Simulation summary

SevenNet-l3i5 (machine-learned potential) run on Rb2LiHoF6 in Fm-3m finished: bulk modulus K = 36 GPa